First-principles data

We ran HSE06 hybrid DFT on Ca<sub>4</sub>BiAsO in I4mm, tetragonal and found that its calculated band gap is 1.74 eV.
We ran r2SCAN meta-GGA on Mg<sub>2</sub>PtGe in P2<sub>1</sub>/m, monoclinic and found that its unscreened plasma energy of free electrons is 5.44 eV, its least unscreened plasma energy over polarisations is 4.40 eV, its lowest plasmon is 16.00 eV, its plasmonic quality −ε1/ε2 at 633 nm is 0.24, its sunlight absorbed by an opaque piece is 40 % and its daylight through a 10 nm film is 39 %.